First-principles data

HSEsol run on alpha-NaFeO2-type HfSrN2 finished: calculated E_gap = 1.06 eV
HSE06 run on SrBa2O3 (Immm, no. 71) finished: calculated E_gap = 3.51 eV
HSE06 run on Ga3Sr3N5 (C2/c, no. 15) finished: calculated E_gap = 2.45 eV
HSE06 run on In2CuPS2 (I-4m2, no. 119) finished: calculated E_gap = 0.91 eV